amorphous InGaZnO4 (cooled at 3 K/ps), H atom (neighbours Zn at 1.81 Å (which has 4 O), In at 1.89 Å (5 O); nearest O at 2.72 and 2.76 Å) at an O vacancy holding one H (charge +1; as H on metal; the missing O was bonded to 2 In, 1 Ga and 1 Zn; nearest metals In at 2.1 Å, Zn at 2.2 Å, Ga at 2.2 Å, In at 2.8 Å and Ga at 3.3 Å)
functional: r2SCAN
remark: such values missed their lab check, which had only other elements; a learned potential made the glass; includes a lasting rearrangement of the glass
²H quadrupole coupling C_Q (eQV_zz/h): 0.054 MHz
asymmetry parameter η of the electric field gradient tensor: 0.21